Computed values

## Ga3≡N• dangling bond near the SiO2/polar GaN interfaces, 1.1 Å into the GaN from interface 2, the N face, (000-1), of GaN against SiO2, Fermi level at the VBM of GaN, against H2 molecules
HISS results
remark: one site in one model; not checked against measurements
formation energy in charge state 0, referenced to the H-passivated site: 2.74 eV
formation energy in charge state -1, referenced to the H-passivated site: 4.89 eV

## InGaZnO4 [#10], Au_Ga, with its cations ordered, net spin 0 μB at charge 0 and 1 μB at charge -1
r2SCAN + one-dimensional multiphonon theory with HSE06 coupling results
remark: other routes probably dominate; such values missed their lab check badly, and real capture can be far faster
hole-capture cross section of the -1 charge state at 300 K, direct multiphonon process: 7.9e-17 cm²

## amorphous In-Ga-Zn-O (In:Ga:Zn = 1:3:6), O atom (neighbours Zn at 1.91 Å (which has 4 O), Zn at 1.97 Å (4 O), Ga at 2.00 Å (5 O), Zn at 2.35 Å (5 O); 2.4 Å from the defect) at interstitial H (charge 0; as H on metal; nearest metals Ga at 1.8 Å, Ga at 2.5 Å, Zn at 2.7 Å, Zn at 3.1 Å and Zn at 3.3 Å)
LAK on r2SCAN geometries results
remark: a learned potential made the glass; this form is never the stable one in HSE06
¹⁷O isotropic hfcc: -23.0 MHz
principal ¹⁷O hyperfine coupling constant of smallest magnitude: 1.6 MHz
principal ¹⁷O HFCC (middle in magnitude): 1.9 MHz
¹⁷O HFC tensor principal value of greatest magnitude: -72.6 MHz

## electron-impact cracking of GeCl2(OH)2 gas to GeCl(OH)2⁺ + Cl + 2e⁻
r2SCAN-D4//ωB97X-D3(BJ) results
remark: not checked against measurements
reaction threshold energy from thermochemistry at 0 K: 11.99 eV